hydroxylated monoclinic HfO2(-111), with 2.3 terminal OH and 2.3 bridging OH per nm², reaction C3H9OSi* + H* → C3H10OSi at a full inhibitor layer of (dimethylamino)trimethylsilane (bound by SiMe3(NMe2) + H* → SiC3H9* + C2H7N; 3.1 per nm²), 1.31 nm² cell / r2SCAN+rVV10 / QTAIM charge of the reacting Hf atom at the transition state: 2.71 e / QTAIM charge of the reacting H atom at the transition state: 0.61 e
amorphous SiO2 with 4.1 OH per nm², reaction C10H23OSi* + H* → C10H24OSi at a full inhibitor layer of (dimethylamino)dimethyl(octyl)silane (bound by SiMe2(nOct)(NMe2) + H* → SiC10H23* + C2H7N; 2.8 per nm²), 1.45 nm² cell / transition-state theory on ωB97M-V//r2SCAN+rVV10 (remark: r2SCAN+rVV10 missed its lab check on layers' densities and losses; a higher saddle may lie on the way; an unconfirmed saddle; one patch of a glass that a learned potential made; the loss may only thin the layer; the slab has a lower form; with estimated vibrations) / log10 of net reaction events per site per second at 150 °C, disregarding competing reactions: -15.1 / log10 of net reaction events per site per second at 250 °C, disregarding competing reactions: -8.3 / log10 of net reaction events per site per second at 350 °C, disregarding competing reactions: -3.7 / log10 of net reaction events per site per second at 450 °C, disregarding competing reactions: -0.4
bare Cu(111) surface, bis(cyclopentadienyl)dimethylhafnium adsorbed on a full inhibitor layer of aniline (bound by aniline → C6H6N* + ½ H2; 5.4 per nm²), surface cell area 1.48 nm² / r2SCAN+rVV10 (remark: not checked against measurements) / energy change on adsorption of the intact molecule (negative if bound): -0.48 eV
bare TiN(100), reaction MoO2(acac)2 → C10H13MoO6* + H* (by C-H scission, with the H going to the surface's N; MoO2(acac)2 = bis(acetylacetonato)dioxomolybdenum), 1.78 nm² cell, gas at 10 Pa / transition-state theory on r2SCAN+rVV10 (remark: this method missed its lab check on sticking probabilities; crowded by its periodic images; the adsorbed molecule has a nearly broken bond; the product can fall back, so it assumes a further step that takes 1 s; with estimated vibrations) / log10 of net reaction events per site per second at 150 °C, disregarding competing reactions: -7.9 / log10 of net reaction events per site per second at 250 °C, disregarding competing reactions: -6.3 / log10 of net reaction events per site per second at 350 °C, disregarding competing reactions: -5.2 / log10 of net reaction events per site per second at 450 °C, disregarding competing reactions: -4.4
bare Ru(0001) surface, reaction Al(iBu)3 → C12H26Al* + H* (by C-H scission; Al(iBu)3 = triisobutylaluminium) at a full inhibitor layer of butanethiol (bound by BuSH → C4H9S* + ½ H2; 5.7 per nm²), surface cell area 1.57 nm² / r2SCAN+rVV10 (remark: not checked against measurements; from a constrained structure, not a true saddle; the inhibitors move aside, over an unknown barrier) / E_TS − E(separated reactants): 2.87 eV / E_a from the adsorbed state: 3.57 eV / inhibitor-induced shift in transition-state energy (inhibited minus uninhibited surface, each at its best site): 5.62 eV
bare W(110) surface, WF6 adsorbed on a full inhibitor layer of (dimethylamino)trimethylsilane (bound by SiMe3(NMe2) → SiC5H14N* + ½ H2; 2.0 per nm²), surface cell area 1.48 nm² / r2SCAN+rVV10 (remark: it binds more strongly between the inhibitors; the adsorbed precursor is ionized, so this holds only at about one per cell) / d_min(F_molecule–H_inhibitor): 2.39 angstrom / elevation of the precursor's W above the highest non-hydrogen atom of the undisturbed layer: 1.3 angstrom / net Bader charge on the adsorbed molecule: -0.70 e